Calculated properties

Calculations on a (110)-oriented PtCu surface (space group P4mm) (5.8 Å film) with DFT (PBE) yield a DOS within ~0.2 eV of E_F of 0.909 states/eV per atom.
Calculations on a (100)-oriented MgMnGe surface (space group P4/nmm) (5.8 Å film) with RPBE yield a DOS within ~0.2 eV of E_F of 0.677 states/eV per atom, an electron spin polarization in an energy window around E_F of -3.52 % and a largest single-site spin moment (m_max) of 3.127 μ_B.
With DFT (PBEsol), we obtain for the (010) surface of TaIrSi (space group Pnma) (5.7 Å film) a DOS within ~0.2 eV of E_F of 0.685 states/eV per atom.
With r2SCAN meta-GGA, we obtain for the (010) surface of TiMoCo (space group Ima2) (8.8 Å film) a DOS within ~0.2 eV of E_F of 1.143 states/eV per atom.
With r2SCAN+D3(BJ), we obtain for β′-AgCd a DOS within ~0.2 eV of E_F of 0.241 states/eV per atom and a mean carrier speed at the Fermi energy of 16.12 10⁵ m/s.
With DFT (PBEsol), we obtain for a (10-10)-oriented hcp nickel surface (10.6 Å film) a DOS within ~0.2 eV of E_F of 1.911 states/eV per atom, an electron spin polarization in an energy window around E_F of -82.67 % and a largest single-site spin moment (m_max) of 0.696 μ_B.
Calculations on 1T-NbSe2 (space group P-3m1) with DFT (PBE) yield a DOS within ~0.2 eV of E_F of 0.549 states/eV per atom and a mean carrier speed at the Fermi energy of 5.116 10⁵ m/s.
Calculations on a (100)-oriented CoPtGeSi surface (space group P2₁) (4.8 Å film) with DFT (PBEsol) yield a DOS within ~0.2 eV of E_F of 0.862 states/eV per atom.
Calculations on the (010) surface of W2MoGeSi5 (space group Cm) (9.2 Å film) with DFT (PBE) yield a DOS within ~0.2 eV of E_F of 0.564 states/eV per atom.
With DFT (PBEsol), we obtain for quaternary Heusler VFeCoAl (space group F-43m) a DOS within ~0.2 eV of E_F of 0.816 states/eV per atom, a mean carrier speed at the Fermi energy of 1.683 10⁵ m/s, an electron spin polarization in an energy window around E_F of 78.79 % and a largest single-site spin moment (m_max) of 0.590 μ_B.
Calculations on a freestanding sheet of 3R-tantalum disulfide (3 layers) with DFT-LDA yield a DOS within ~0.2 eV of E_F of 0.743 states/eV per atom.
Calculations on a (100)-oriented Cs₂ZrPAs surface (space group Immm) (10.4 Å film) with optB88-vdW yield a DOS within ~0.2 eV of E_F of 0.906 states/eV per atom.
With DFT (PBE), we obtain for the (10-10) surface of δ-Ni2Al3 (space group P-3m1) (3.5 Å film) a DOS within ~0.2 eV of E_F of 0.704 states/eV per atom.
Calculations on a slab model of the (001) surface of Hf₂Au (about 12 Å thick) with DFT (PBE) yield a DOS within ~0.2 eV of E_F of 1.398 states/eV per atom.
With DFT (PBEsol), we obtain for a (110)-oriented Heusler TiFe₂Sn surface (space group Fm-3m) (8.4 Å film) (remark: doubtful) a DOS within ~0.2 eV of E_F of 1.137 states/eV per atom.
Calculations on the (100) surface of Ni2MnGa (space group I4/mmm) (3.8 Å film) with DFT (PBE) yield a DOS within ~0.2 eV of E_F of 0.590 states/eV per atom, an electron spin polarization in an energy window around E_F of -9.11 % and a largest single-site spin moment (m_max) of 3.840 μ_B.